scalar-relativistic r2SCAN predicts that a pair of neutral Br and Ag atoms in vacuum (lowest electronic state found, unrestricted calculation) has an expectation value of S² at a separation of 0.7 Å of 0.39, an expectation value of S² at a separation of 0.8 Å of 0.00, an expectation value of S² at a separation of 0.9 Å of 0.00, an expectation value of S² at a separation of 1 Å of 0.00, an expectation value of S² at a separation of 1.1 Å of 0.00 and an expectation value of S² at a separation of 1.2 Å of 0.00.
scalar-relativistic r2SCAN gives a pair of neutral Cl and Nb atoms in vacuum (lowest electronic state found, unrestricted calculation) an expectation value of S² at a separation of 1.2 Å of 6.01, an expectation value of S² at a separation of 1.3 Å of 1.01, an expectation value of S² at a separation of 1.4 Å of 1.01, an expectation value of S² at a separation of 1.5 Å of 1.01, an expectation value of S² at a separation of 1.6 Å of 1.01 and an expectation value of S² at a separation of 1.8 Å of 6.01.
scalar-relativistic r2SCAN predicts that a pair of neutral Ca and Pb atoms in vacuum (lowest electronic state found, unrestricted calculation) has an expectation value of S² at a separation of 0.3 Å of 2.01, an expectation value of S² at a separation of 0.35 Å of 2.01, an expectation value of S² at a separation of 0.4 Å of 2.01, an expectation value of S² at a separation of 0.45 Å of 2.01, an expectation value of S² at a separation of 0.5 Å of 2.02 and an expectation value of S² at a separation of 0.6 Å of 2.01.
scalar-relativistic r2SCAN gives a pair of neutral As and Y atoms in vacuum (lowest electronic state found, unrestricted calculation) an expectation value of S² at a separation of 0.7 Å of 2.00, an expectation value of S² at a separation of 0.8 Å of 2.00, an expectation value of S² at a separation of 0.9 Å of 2.00, an expectation value of S² at a separation of 1 Å of 2.01, an expectation value of S² at a separation of 1.1 Å of 2.01 and an expectation value of S² at a separation of 1.2 Å of 2.00.
scalar-relativistic r2SCAN predicts that a pair of neutral H and Mo atoms in vacuum (lowest electronic state found, unrestricted calculation) has an expectation value of S² at a separation of 0.6 Å of 8.75, an expectation value of S² at a separation of 0.7 Å of 8.75, an expectation value of S² at a separation of 0.8 Å of 8.75, an expectation value of S² at a separation of 0.9 Å of 8.75, an expectation value of S² at a separation of 1 Å of 8.75 and an expectation value of S² at a separation of 1.1 Å of 8.75.
scalar-relativistic r2SCAN gives a pair of neutral N and Ni atoms in vacuum (lowest electronic state found, unrestricted calculation) an expectation value of S² at a separation of 0.4 Å of 0.77, an expectation value of S² at a separation of 0.45 Å of 3.76, an expectation value of S² at a separation of 0.5 Å of 3.75, an expectation value of S² at a separation of 0.6 Å of 3.75, an expectation value of S² at a separation of 0.7 Å of 3.75 and an expectation value of S² at a separation of 0.8 Å of 3.75.
scalar-relativistic r2SCAN predicts that a pair of neutral Cr and Zr atoms in vacuum (lowest electronic state found, unrestricted calculation) has an expectation value of S² at a separation of 0.25 Å of 2.01, an expectation value of S² at a separation of 0.3 Å of 2.30, an expectation value of S² at a separation of 0.35 Å of 6.01, an expectation value of S² at a separation of 0.4 Å of 6.01, an expectation value of S² at a separation of 0.45 Å of 2.01 and an expectation value of S² at a separation of 0.5 Å of 0.00.
scalar-relativistic r2SCAN gives a pair of neutral P and Tc atoms in vacuum (lowest electronic state found, unrestricted calculation) an expectation value of S² at a separation of 1.8 Å of 2.04 and an expectation value of S² at a separation of 2 Å of 6.16.
scalar-relativistic r2SCAN gives a pair of neutral Kr and Lu atoms in vacuum (lowest electronic state found, unrestricted calculation) an expectation value of S² at a separation of 1.4 Å of 0.76, an expectation value of S² at a separation of 1.5 Å of 0.76, an expectation value of S² at a separation of 1.6 Å of 0.76, an expectation value of S² at a separation of 1.8 Å of 0.78, an expectation value of S² at a separation of 2 Å of 0.81 and an expectation value of S² at a separation of 2.2 Å of 0.84.
scalar-relativistic r2SCAN gives an isolated pair of neutral Sr and Bi atoms (lowest electronic state found, spin-unrestricted) an expectation value of S² at a separation of 1.4 Å of 0.75, an expectation value of S² at a separation of 1.5 Å of 0.75, an expectation value of S² at a separation of 1.6 Å of 0.75, an expectation value of S² at a separation of 1.8 Å of 0.75, an expectation value of S² at a separation of 2 Å of 0.76 and an expectation value of S² at a separation of 2.2 Å of 0.76.
scalar-relativistic r2SCAN gives a pair of neutral Xe and Cs atoms in vacuum (lowest electronic state found, unrestricted calculation) an expectation value of S² at a separation of 3.75 Å of 0.75 and an expectation value of S² at a separation of 4 Å of 0.75.
scalar-relativistic r2SCAN predicts that a pair of neutral Kr and Cd atoms in vacuum (lowest electronic state found, unrestricted calculation) has an expectation value of S² at a separation of 2.2 Å of 0.00, an expectation value of S² at a separation of 2.4 Å of 0.00, an expectation value of S² at a separation of 2.6 Å of 0.00, an expectation value of S² at a separation of 2.8 Å of 0.00, an expectation value of S² at a separation of 3 Å of 0.00 and an expectation value of S² at a separation of 3.25 Å of 0.00.